First-principles data

| formula | symmetry | functional | remark | highest zone-center phonon frequency [cm-1] |
|---|---|---|---|---|
| zirconium monotelluride | I41md, tetragonal | PBEsol | without LO-TO splitting | 216 |